Computed values

formula & space group & case & method & remark & result \\
\hline
gaseous MoCl4(NCMe)⁺ & - & doublet, cation of: (acetonitrile)tetrachloromolybdenum & ωB97X-D3(BJ) & - & zero-point energy 1.457 eV \\
SiMe3Cl adsorbed on bare α-quartz SiO2(0001), closed by siloxane bridges & - & molecular adsorbate, areal density 0.70 nm⁻² & r²SCAN+rVV10 & - & nearest nonbonded approach of adsorbate H to surface O 2.58 Å \\
K atom adsorbed on the surface of a freestanding 1T-PtSe2 monolayer & - & - & dielectric-dependent range-separated hybrid r²SCAN & a charge is only barely stable & favored charge state with the Fermi energy at the gap centre 1 e; q_max (stable charge states) 1 e; most negative stable charge state -1 e \\
gas-phase dissociative ionization e⁻ + Zn(NEtMe)2 → Zn(NEtMe)⁺ + NEtMe + 2 e⁻ & - & - & ωB97M-V//ωB97X-D3(BJ) & not checked against measurements & thermodynamic energy threshold E_thr at 0 K 10.23 eV \\
hydroxylated monoclinic HfO2(-111) surface (2.3 terminal OH/nm², 2.3 bridging OH/nm²) & - & surface Hf atom (bonded to 6 O, and to O of the adsorbate; 1.6 Å below the adsorbate-free surface's top heavy atom) beside the adsorbed product of the step O-Hf(MeCp)2(OMe)* + H2O → O-Hf(MeCp)2(OH)* + MeOH (earlier: Hf(MeCp)2Me(OMe) binds at O-H and loses Me as CH4), θ = 0.76 nm⁻² & r²SCAN on r²SCAN+rVV10 geometries & the product may have lower forms & initial-state Bader charge of Hf (no core hole) 2.68 e; Bader atomic charge q(Hf) in the core-hole final state, hole charge counted 2.83 e \\
interstitial hydrogen in amorphous InGaZnO4 quenched at 270 K/ps & - & charge state q = +1, hydroxyl with r(O–Zn) = 1.98, 1.99 Å, r(O–In) = 2.13 Å and r(H···O) = 1.47 Å to the next O & r2SCAN & a learned potential made the glass; this method's wavenumbers just missed their lab check & harmonic O-H stretching frequency 2449 cm⁻¹; d_O-H 1.030 Å; Bader charge on H 0.63 e \\
anatase TiO2 with 4 interstitial H and 1 Ti vacancy in 8 formula units & - & lowest arrangement found, stress-free, space group P1, the ideal anatase cell's axes a ≤ b & LDA & not checked against measurements & a 3.686 Å; lattice parameter b 3.758 Å; c-axis lattice constant 9.596 Å; cell volume per formula unit 33.22 Å³; largest deviation of α, β or γ from 90° 0.6 degrees \\
aluminium nitride & P6_3mc, #186 & cleavage through a sheet of B on Al sites in the (10-10) plane, wurtzite, 1.62 B atoms/nm² (1 per 4 primitive surface cells), charge-neutral supercell, cleaved across an interlayer spacing of 1.79 Å, both faces terminated by Al and N & r2SCAN & on a k-mesh that may miss the band edges & theoretical band gap at a rigid opening of 0.25 Å 4.62 eV; theoretical band gap at a rigid opening of 0.45 Å 4.34 eV; theoretical band gap at a rigid opening of 0.65 Å 3.99 eV; theoretical band gap at a rigid opening of 0.9 Å 3.42 eV; theoretical band gap at a rigid opening of 1.4 Å 2.49 eV; theoretical band gap at a rigid opening of 2.2 Å 1.80 eV \\